DFT results

According to DFT-r2SCAN, LuCuO3 (Pnma) has a highest phonon frequency of 675 cm-1, a highest longitudinal phonon frequency at gamma of 675 cm-1, a mean phonon frequency of 344 cm-1, a Debye temperature of the mean phonon frequency of 660 K, a widest phonon gap of 0 cm-1 and a zero point energy of 64.0 meV/atom.